Calculated properties

Q: What does PBE give for RbO3Br (space group R3m)?
A: The lattice constant a is 6.291 Å, the density is 3.571 g/cm³ and the mean distance to the nearest neighbour is 1.968 Å.
When RbO3Br (R3m) is measured, a = 6.218, c = 8.099 Å.

Task: estimate the PBEsol result for L12 FeNi3 (+1% uniaxial strain along [111]).
Answer: lattice constant a 3.494 Å, density 9.029 g/cm³, mean distance to the nearest neighbour 2.461 Å, shortest distance from Ni to its first shell of neighbours 2.461 Å, longest distance from Ni to its first shell of neighbours 2.481 Å and mean transverse strain -0.214 %
Experimentally, unstrained FeNi3 (L1_2, Pm-3m) has a = 3.555 Å.

Task: estimate the PBEsol result for MoCoNiSi3 (space group R3m) (+1.6% biaxial strain in the (0001) plane).
Answer: lattice constant a 3.839 Å, lattice constant c 19.25 Å, density 6.039 g/cm³, mean distance to the nearest neighbour 2.349 Å, shortest distance from Ni to its first shell of neighbours 2.349 Å and longest distance from Ni to its first shell of neighbours 2.481 Å

Task: estimate the PBEsol result for Pb4S2SeTe (space group Cmmm).
Answer: lattice constant a 8.606 Å, lattice constant b 12.19 Å, lattice constant c 4.306 Å, density 8.084 g/cm³ and mean distance to the nearest neighbour 3.013 Å

Q: What does rev-vdW-DF2 give for MoReS4 (space group P-6m2)?
A: The lattice constant a is 3.175 Å, the lattice constant c is 12.14 Å, the density is 6.426 g/cm³ and the mean distance to the nearest neighbour is 2.408 Å.

Q: What does PBE+D3(BJ) give for CdHgAsF (space group P-6m2)?
A: The lattice constant a is 4.449 Å, the lattice constant c is 5.431 Å, the density is 7.257 g/cm³ and the mean distance to the nearest neighbour is 2.569 Å.

Q: What does PBE give for GaAlAsSb (space group P3m1)?
A: The lattice constant a is 4.225 Å, the lattice constant c is 13.89 Å, the density is 4.537 g/cm³ and the mean distance to the nearest neighbour is 2.556 Å.

Q: What does PBE give for SnGeSi14 (space group P-4m2)?
A: The lattice constant a is 7.865 Å, the lattice constant c is 5.546 Å, the density is 2.829 g/cm³ and the mean distance to the nearest neighbour is 2.389 Å.